According to PBEsol, Te substituting for Cl in rock-salt KCl (space group Fm-3m) (1 in 16) (remark: doubtful) has a largest local magnetic moment (spin contribution) of 0.347 μB.
At the rSCAN level, Ba$_{2}$ReGeO$_{6}$ (space group #164) shows a largest local magnetic moment (spin contribution) of 2.391 μB.
At the PBE level, the neutral Ni self-interstitial in ilmenite NiTiO$_{3}$ (space group #148) (40-atom cell) shows a largest local magnetic moment (spin contribution) of 1.440 μB.
At the LDA level, a sheet of CoNiBr4 (space group C2/m) (1 layer) shows a largest local magnetic moment (spin contribution) of 2.275 μB.
According to PBE, Cs$_{2}$MnS$_{2}$ (space group #72) has a largest local magnetic moment (spin contribution) of 4.118 μB.
According to WC, Li$_{2}$MnN$_{2}$ (space group #164) has a largest local magnetic moment (spin contribution) of 2.725 μB.
At the PBEsol level, MnFeGa$_{2}$F$_{10}$ (space group #12) shows a largest local magnetic moment (spin contribution) of 4.645 μB.
According to PBE, the (11-20) surface of KCrS2 (space group R-3m) (7.2 Å film) has a largest local magnetic moment (spin contribution) of 3.069 μB.
At the PBEsol level, CdCuGeO4 (space group Pmc21) shows a largest local magnetic moment (spin contribution) of 0.572 μB.
At the LDA level, Ni$_{2}$TiO$_{4}$ (space group #227) shows a largest local magnetic moment (spin contribution) of 1.479 μB.
At the PBEsol level, Ti$_{3}$Cr$_{2}$MoN$_{6}$ (space group #174) shows a largest local magnetic moment (spin contribution) of 0.359 μB and a ΔH$_{mix}$ relative to TiMoN$_{2}$ (P$\bar{6}$) and TiCrN$_{2}$ (P$\bar{6}$) of 2.196 meV/atom.
At the PBE level, Na$_{2}$NiTiO$_{4}$ (space group #10) shows a largest local magnetic moment (spin contribution) of 1.519 μB.